Calculated properties

compound; case; functional; remark; co-adsorption energy of both molecules before reaction (negative if bound) [eV]; reaction energy (from the separated reactants to the separated products) [eV]; reaction energy (from the separated reactants to the separated products, at the best site found) [eV]; reaction energy (from the separated reactants to the adsorbed products, before desorption) [eV]
α-cristobalite SiO2(101) at a single-silanol coverage of 4.9 groups/nm²; etch step (*O)3Si(OH) + H2O(g) + NH3(g) → (*O)2Si(OH)2 + *OH + NH3(g) (H2O breaking the Si-O back bond, with NH3 as the proton's relay), 1.63 nm² supercell; rev-vdW-DF2//r²SCAN+rVV10; not checked against measurements; -1.27; 0.26; -0.07; -0.43